## C3Si5 [R3m]
MS-PBEl results
energy of formation: 0.07 eV/atom

## Cd7S6Se [R3m]
PET-OMAD-S+D3(BJ) (machine-learned potential) results
shear modulus (Hill average): 15.00 GPa
Young's modulus (Hill average): 41.70 GPa
elastic constant C11: 88.94 GPa
elastic constant C12: 53.03 GPa
elastic constant C13: 47.98 GPa
elastic constant C33: 94.87 GPa

## TaRhPb [F-43m]
DFT-PBEsol results
remark: without LO-TO splitting
top optical phonon: 207 cm-1

## MgMnC2O6 [R-3], -0.5% (10-10) biaxial strain
DFT-PBEsol results
net moment: 0.50 μB/atom

## Ca2ZnSi [Amm2]
DFT (r2SCAN) results
density of states within about 0.2 eV of the Fermi level: 0.441 states/eV per atom
mean Fermi velocity: 3.932 10⁵ m/s
Drude plasma energy (mean over directions): 2.781 eV
resistivity times mean free path, ρλ (mean over directions): 29.01 10⁻¹⁶ Ω m²

## ordered In0.5Ga0.5MoO4 [P-3m1]
PET-MAD-S 1.6 (machine-learned potential) results
volume: 16.8 Å³/atom

## CdInGa4 [I-4m2]
vdW-DF-cx results
volume: 21.2 Å³/atom

## Mo2TiC3 [I4/mmm]
PET-OMAD-S (machine-learned potential) results
volume: 10.0 Å³/atom

## Pt6MgAl [Fm-3m]
HISS results
longitudinal speed of sound in a polycrystal: 4.638 km/s
transverse speed of sound in a polycrystal: 2.417 km/s
elastic Debye temperature: 329.0 K

## Rb2MgGeTe4 [I-42m]
PET-OMAD-S (machine-learned potential) results
lowest optical phonon at the zone centre (negative if imaginary): 43.64 cm⁻¹

## SrPbWMoO8 [I-4]
BEEF-vdW results
remark: without LO-TO splitting
top optical phonon: 889 cm-1

## Ba2V2Se2OF2 [I4/mmm], uniaxial strain ∥ [100]: +1.5%
LDA (VWN) results
remark: not the ground state
density of states within about 0.2 eV of the Fermi level: 0.677 states/eV per atom
spin polarisation near the Fermi level: 21.91 %
largest spin moment on one atom: 1.605 μB

## stannite Cu2ZnGeTe4
PET-OMat-S+D3(BJ) (machine-learned potential) results
remark: without LO-TO splitting
top optical phonon: 226 cm-1

## ZrCu2Ge [P63/mmc]
MACE-MPA-0 (machine-learned potential) results
volume: 15.4 Å³/atom

## Al6P3As2Sb [P-4m2]
PET-MAD-S 1.6 (machine-learned potential) results
volume: 22.7 Å³/atom

## half-Heusler LiAlSi
PET-OMAD-S (machine-learned potential) results
Poisson's ratio (Hill average): 0.197
longitudinal speed of sound in a polycrystal: 8.188 km/s
transverse speed of sound in a polycrystal: 5.029 km/s
elastic Debye temperature: 641.4 K

## Mn2Fe [C2/c]
TM results
remark: doubtful: it includes the strain energy of another functional's geometry
energy of formation: 0.08 eV/atom

## ordered Ba0.5Ca0.5HOAt [Cm]
r2SCAN+D3(BJ) results
volume: 25.1 Å³/atom

## Sc2SSe2 [Immm]
mBJ results
mean electron mass: 0.57 m_e

## MgY2HfO6 [R-3]
DFT-PBEsol results
lowest optical phonon at the zone centre (negative if imaginary): 124.0 cm⁻¹
mean electronic relative permittivity: 4.234
long-wavelength refractive index (mean over directions): 2.058
birefringence (extraordinary less ordinary index): -0.225

## wulfenite (PbMoO4) [I41/a]
DFT-PBEsol results
density: 6.917 g/cm³
mean distance to the nearest neighbour: 1.915 Å
lattice constant a: 5.429 Å
lattice constant c: 11.96 Å
mean distance from Pb to its 8 nearest neighbours: 2.603 Å
experiment: density = 6.92 g/cm³ (scheelite), a = 5.432 Å (tetragonal)

## ordered LiMg0.5Zn0.5N [R3m], applied [11-20]–[1-100] shear of +4.5%
DFT (r2SCAN) results
lowest optical phonon at the zone centre (negative if imaginary): 197.0 cm⁻¹
mean electronic relative permittivity: 5.329
long-wavelength refractive index (mean over directions): 2.308

## Al3B2P3As2 [R3m], -1.5% (0001) biaxial strain
DFT-PBEsol results
volume: 17.2 Å³/atom

## magnesium carbodiimide [R-3m]
hybrid DFT (HSE06) results
volume: 10.9 Å³/atom

## ordered ScZr0.5Ti0.5In [P-3m1]
DFT (r2SCAN) results
net moment: 0.61 μB/atom

## Hf2CuAs4 [P-4m2]
LAK results
remark: doubtful: it includes the strain energy of another functional's geometry
energy of formation: -0.55 eV/atom

## Al4As3Sb [Pmm2]
DFT-PBEsol results
mean electron mass: 0.20 m_e

## Cu2MgSnSSe3 [Cm]
r2SCAN+rVV10 results
mean electron mass: 0.08 m_e

## K2Li2TeSe [Pmc21]
WC results
mean electron mass: 0.25 m_e

## YAgAs [P63/mmc]
DFT (r2SCAN) results
density of states within about 0.2 eV of the Fermi level: 0.568 states/eV per atom
Drude plasma energy (mean over directions): 3.682 eV
Drude plasma energy (in the basal plane): 3.382 eV
Drude plasma energy (along c): 4.218 eV
resistivity times mean free path, ρλ (mean over directions): 16.59 10⁻¹⁶ Ω m²
resistivity times mean free path, ρλ (in the basal plane): 21.78 10⁻¹⁶ Ω m²

## ordered PbS0.125Se0.75Te0.125 [Cmmm]
DFT-PBEsol results
remark: without LO-TO splitting
top optical phonon: 173 cm-1

## Co2AlGe2 [P-3m1], -1% (0001) biaxial strain
DFT (r2SCAN) results
lowest optical phonon at the zone centre (negative if imaginary): 153.2 cm⁻¹